Simulation summary

Calculations on a (001)-oriented surface of CsPt₃Ga₄ (P4/mmm) with r²SCAN yield an electron work function of 1.5 eV.

With r²SCAN, we obtain for a (211)-oriented surface of Fe₄Pd₄B (I4/mmm) an electron work function of 4.5 eV.

Calculations on a (112̄0)-oriented surface of iron monoaluminide (R3̄m) with r²SCAN yield an electron work function of 4.5 eV.

Calculations on the (10-14) surface of LaCuO3 (R-3c) with r²SCAN yield an electron work function of 5.8 eV.

With r²SCAN, we obtain for a (110)-oriented surface of TiNiSi-type NbOsSi an electron work function of 4.4 eV.

Calculations on a (100)-oriented surface of tau-boride Ti₃Ni₂₀B₆ (spin-paired calculation) with r²SCAN yield an electron work function of 4.5 eV.

Calculations on the (0001) surface of MnNi2In2 (P-3m1) with r²SCAN yield an electron work function of 4.2 eV.

With r²SCAN, we obtain for a (100)-oriented surface of Mo₆Ni₁₆As₇ (Fm3̄m) (spin-paired calculation) an electron work function of 4.8 eV.

Calculations on the (116) surface of La2AcNi6B6C3 (I4/mmm) (no spin) with r²SCAN yield an electron work function of 3.3 eV.

With r²SCAN, we obtain for a (213̄1)-oriented surface of PaTc₃B₂ (P6/mmm) an electron work function of 4.1 eV.

With r²SCAN, we obtain for a (013̄)-oriented surface of Ni₄Pt₇ (P1̄) an electron work function of 5.3 eV.

Calculations on a (201)-oriented surface of Zr₂VSi₂ (P4/mbm) with r²SCAN yield an electron work function of 4.1 eV.

Calculations on a (001)-oriented surface of PtZn₃ (Pmmn) with r²SCAN yield an electron work function of 4.3 eV.

With r²SCAN, we obtain for a (001)-oriented surface of Zr₁₈O₄N₁₇ (C2/m) an electron work function of 4.6 eV.

Calculations on the (311) surface of TaNb2Re3 (Cmmm) with r²SCAN yield an electron work function of 4.7 eV.

With r2SCAN+rVV10, we obtain for a (201̄)-oriented surface of molybdenum trisulfide (P2₁/m) an electron work function of 4.7 eV.